DFT results

Within r²SCAN, Hf3Fe8Ge (R3m, rhombohedral) is found to have an electrons per atom (filled shells, Hf 5d) of 3.2, a band centre from the Fermi level (filled shells, Hf 5d) of -2.44 eV, an electrons per atom (filled shells, Fe 3d) of 6.8, a band centre from the Fermi level (filled shells, Fe 3d) of -2.41 eV, an electrons per atom (filled shells, Ge 4s) of 1.5 and a band centre from the Fermi level (filled shells, Ge 4s) of -9.21 eV.

CoMn5S8 (F-43m) was studied in r²SCAN, where its bulk modulus equals 72 GPa.

Within r²SCAN, Cr2B (C2/m) is found to have an interband ε2 (0.5 eV) of 89, an interband ε2 (0.75 eV) of 63, an interband ε2 (1 eV) of 42, an interband ε2 (1.25 eV) of 31, an interband ε2 (1.5 eV) of 32 and an interband ε2 (2 eV) of 32.

KSrAsCl6 (P312, trigonal) was studied in r²SCAN+rVV10 shifted to the HSE06 gap, where its refractive index at 589 nm (across c) equals 1.91 and its refractive index at 589 nm (along c) equals 1.89.

Within r²SCAN, CaCoIrP2 (I-4m2, tetragonal) is found to have a sizes of spin moments (with spin-orbit coupling, Co) of 1.13 μB.

Within r²SCAN, CuPS (Pnma, orthorhombic) is found to have a nearest neighbours (P–S) of 2.12 Å and a nearest neighbours (Cu–P) of 2.20 Å.

Sc3Mg2Zr2 (Cmmm, orthorhombic) was studied in r²SCAN (remark: metallic, and in good metals electrons carry most of the heat), where its bulk over shear modulus equals 1.88, its longitudinal sound speed equals 5.22 km/s, its transverse sound speed equals 2.92 km/s, its mean sound speed equals 3.25 km/s, its Debye temperature equals 336 K and its minimum lattice thermal conductivity equals 0.74 W/(m K).

C16H4N4Cl4 (P-1, triclinic) was studied in r²SCAN+rVV10, where its gap slope with pressure equals -64.1 meV/GPa, its calculated gap slope with log volume equals 0.80 eV, its calculated least direct gap slope with log volume equals 0.31 eV and its hydrostatic bulk modulus equals 12.5 GPa.

Fe5Co3 (Im-3m, cubic) was studied in r²SCAN, where its absorption of a small sphere in water (400 to 700 nm) equals 13 μm²/μm³ and its absorption of a small sphere in water (700 to 1350 nm) equals 5.6 μm²/μm³.

Ni2PtAl (P4/mmm) was studied in r²SCAN, where its log moment slope with log volume equals 1.06 and its hydrostatic bulk modulus equals 214 GPa.

Zr8C3ON3 (R-3m, rhombohedral) was studied in r²SCAN, where its states at the Fermi level equals 0.48 per eV per atom.

K2UCl6 (P-1, triclinic) was studied in r²SCAN+U shifted to the HSE06 gap, where its onset of direct absorption at 1 per μm equals 4.74 eV, its calculated onset above band gap equals 1.50 eV, its onset of direct absorption at 10 per μm equals 5.65 eV, its direct absorption at 589 nm equals 0.00 per μm and its efficiency of an ideal solar cell 0.5 μm thick by direct absorption equals 0.2 %.